Compound  Case  Theory  Remark  ΔE_vac (adsorbate-covered minus adsorbate-free surface) [eV]
β-Si3N4(10-10) with 4.5 NH2 and 4.5 NH per nm²  adsorbed product of the step NH2* + H2S → SH* + NH3, coverage 0.76 per nm²  r2SCAN on r2SCAN+rVV10 geometries  the product may have lower forms  0.32
monoclinic HfO2(001) after fluorination, with 7.6 F atoms/nm² in bridge sites  reacted B2H6 (rearranged), areal coverage of 0.95 per square nanometer  r2SCAN on r2SCAN+rVV10 geometries  one of several forms of this termination; the surface is metastable, as it has a lower form; other products may be lower  0.41